Simulation summary

crystal	symmetry	case	functional	result
CaZn2P2	P-3m1	+1.5% biaxial strain in (11-20), no Poisson relaxation	PET-OMAD-S+D3(BJ) (machine-learned potential)	energy difference ΔE with respect to the unstrained lattice 4.450 meV/atom; half-trace of the in-plane stress tensor (compression negative) 2.592 GPa
ZrSi2N4	I-42d	-	r2SCAN0	calculated E_g (direct) 5.469 eV